crystal & space group & system & method & remark & result & experiment \\
\hline
cubic Mg₄RhCu₆P₆ & Im-3m, no. 229 & - & DFT (PBEsol) & - & total magnetic moment per atom 0.00 Bohr magnetons per atom & - \\
hexagonal PaOs₃B & P-6m2, no. 187 & (11-20)-oriented surface & r2SCAN+rVV10 & - & surface formation energy 2.04 J/m^2 & - \\
triclinic BaSr₃Sc₂Ga₂O₁₀ & P1, no. 1 & - & a fit to the RPA's screening (on r2SCAN's bands) & - & inverse range of the dielectric screening 1.39 Å⁻¹ & - \\
rhombohedral ScBeCH & R-3m, no. 166 & - & rev-vdW-DF2 & - & total magnetic moment per atom 0.00 Bohr magnetons per atom & - \\
rhombohedral Ti₅Ge₂N₈ & R-3m, no. 166 & - & DFT (r2SCAN) & - & bulk modulus B 126 GPa & - \\
gamma-BiB₃O₆ & - & - & MPB, on r2SCAN with the gap of HSE06 & - & short-wavelength limit of anomalous group-velocity dispersion in a waveguide 582 nm & - \\
ZnInPS & R3m & - & hybrid DFT (HSE06) & - & electron complexity factor (HSE06) 0.9; HSE06 electron effective mass along the lightest direction 0.16 m_e; HSE06 conduction-band effective mass in the heavy-mass direction 0.17 m_e; minimum vertical separation between the two lowest conduction bands near the CBM (HSE06) 1.19 eV; assured electron Fermi-surface complexity factor N_v*K* at the HSE06 level 0.9; assured DOS mass m_d* for electrons from HSE06 0.16 m_e & - \\
rhombohedral ScZrCN & R3m, no. 160 & - & DFT (r2SCAN) & - & 300 K resistivity of 8-nm-wide square nanowires calculated with the r²SCAN functional 111.4 uOhm cm & - \\
Na6GaH8 & Fm-3m & - & DFT (PBEsol) & - & total magnetic moment per atom 0.00 Bohr magnetons per atom & - \\
monoclinic BaWNF₅ & Cm, no. 8 & - & hybrid DFT (HSE06) & - & volume 15.7 Å^3/atom & - \\
orthorhombic SiO₂ & P2₁2₁2₁, no. 19 & (001)-oriented surface & DFT (r2SCAN) & - & surface formation energy 2.10 J/m^2 & SiO2 (phase not stated): mean surface energy = 0.287 J/m² (surface free energy in vacuo) \\
tetragonal Sc₁₅Ru₂₀In₄Ga & I4/m, no. 87 & - & DFT (r2SCAN) & - & volume 16.1 Å^3/atom & - \\
BaOsIrB2 & I-4m2 & - & r2SCANh & - & total magnetic moment per atom 0.00 Bohr magnetons per atom & - \\
hexagonal GeSe & P6₃mc, no. 186 & - & r2SCAN+rVV10 & - & density ρ 4.99 g cm⁻³; formation energy with respect to competing phases 70 meV/atom; E_coh per atom 3.55 eV/atom; density of states at the Fermi energy 0.07 per eV per atom & GeSe (Pnma): cohesive energy = 642 kJ/mol, or 3.33 eV per atom (heats of formation); GeSe (orthorhombic, Pnma): density = 5.6 g/cm³ (298 K) \\
orthorhombic Cu₅NiGa₂S₈ & Imm2, no. 44 & - & r2SCAN, for the best-conducting or the mean polarisation & above a zero of ε1 at 2.03 eV that is too damped to count & lowest plasmon energy (best-conducting or mean polarization) 18.98 eV & - \\
rhombohedral CuNbO₃ & R-3c, no. 167 & (11-23)-oriented surface & DFT (r2SCAN) & - & surface formation energy 0.87 J/m^2 & - \\
monoclinic Pb₂S₃ & C2/m, no. 12 & - & hybrid DFT (HSE06) & - & theoretical direct gap E_g^dir 0.14 eV & - \\
hexagonal HfBeSi & P-6m2, no. 187 & - & G0W0 from r2SCAN & - & G0W0 electron lifetime at 2 eV 21.5 fs; inelastic mean free path (IMFP) of 2 eV electrons from G₀W₀ 16.0 nm; inelastic mean free path (IMFP) of 5 eV electrons from G₀W₀ 2.2 nm; quasihole lifetime at 2 eV from one-shot GW 19.9 fs; hole IMFP at 2 eV (G0W0) 9.9 nm & - \\
tetragonal Fe₄GeSe₆ & P-4m2, no. 115 & - & DFT (r2SCAN) & - & total magnetic moment per atom 0.00 Bohr magnetons per atom & - \\
tetragonal Mn₃Au₄O₈ & P4₁2₁2, no. 92 & - & r2SCAN+U & - & volume 12.7 Å^3/atom & - \\
orthorhombic KBa₂GaO₄ & Pnma, no. 62 & temperature: 300 & DFT (r2SCAN) & - & r2SCAN-BTE phonon thermal conductivity at 300 K, maximised over all directions 1.53 W/mK; mean κ_lat at 300 K with no phonon–isotope scattering (r2SCAN phonon BTE) 1.45 W/mK; proportion of heat-carrying phonon scattering due to four-phonon interactions in an r2SCAN BTE calculation at 300 K 14.0 %; cutoff MFP giving half of the total lattice thermal conductivity at 300 K by the BTE with the r2SCAN meta-GGA 15.1 nm; r2SCAN-BTE κ_l ∥ a at 300 K 1.46 W/mK; b-axis lattice thermal conductivity at 300 K from the Boltzmann transport equation with r2SCAN 1.53 W/mK & - \\
spinel MgCo₂O₄ & - & temperature: 300 & DFT (r2SCAN) & - & lattice thermal conductivity κ_L in the c direction at 300 K from the phonon BTE with the r2SCAN functional 64.32 W/mK & - \\
rhombohedral In₁₁S₁₆ & R-3m, no. 166 & - & linear response in r2SCAN & - & electron-phonon coupling constant 0.21 & - \\
cubic Hf₄C₃N & Pm-3m, no. 221 & - & phonons alone in r2SCAN, at 300 K & - & electron mean free path at 300 K 12.5 nm & - \\